First-principles data

HSE06 hybrid DFT predicts that rhombohedral Ba₃Er₄O₉ [R3] has a mass per unit volume of 7.70 g/cm³.
r2SCAN+rVV10 gives cubic antiperovskite Mg₃PN a mass per unit volume of 2.75 g/cm³, a decomposition energy ΔE_d (compound minus competing phases) of 13 meV atom⁻¹ and a cohesive energy E_c of 3.66 eV/atom.
DFT (PBE) predicts that hexagonal ZrNi₃B₂ [P-62m] has a mass per unit volume of 7.43 g/cm³, a decomposition energy ΔE_d (compound minus competing phases) of 139 meV atom⁻¹, a cohesive energy E_c of 5.95 eV/atom and a DOS at the Fermi level of 0.74 per eV per atom.
r2SCAN+rVV10 gives rhombohedral LuMoN₃ [R3c] a mass per unit volume of 8.59 g/cm³, a decomposition energy ΔE_d (compound minus competing phases) of 75 meV atom⁻¹ and a cohesive energy E_c of 6.08 eV/atom.
r2SCAN+rVV10 gives orthorhombic IrSeBr [Pmmn] a mass per unit volume of 8.37 g/cm³, a cohesive energy E_c of 4.26 eV/atom and a DOS at the Fermi level of 0.025 per eV per atom.
r2SCAN+rVV10 gives tetragonal Cu₄TiSe₄ [I-42m] a mass per unit volume of 5.88 g/cm³ and a cohesive energy E_c of 4.15 eV/atom.
r2SCAN+rVV10 predicts that trigonal Ag₃FeCl₆ [P-31m] has a mass per unit volume of 4.65 g/cm³ and a cohesive energy E_c of 3.04 eV/atom.
r2SCAN meta-GGA predicts that monoclinic Li₂PdF₄ [P2₁/c] has a mass per unit volume of 3.79 g/cm³ and a cohesive energy E_c of 3.90 eV/atom.